DFT results

Crystal, Symmetry, Functional, Result
fluorite-type IrO2, -, r²SCAN, density of states within about 0.2 eV of the Fermi level 0.448 states/eV per atom; mean Fermi velocity 4.724 10⁵ m/s
trigonal CNNb2, No. 156, r²SCAN, density of states within about 0.2 eV of the Fermi level 0.651 states/eV per atom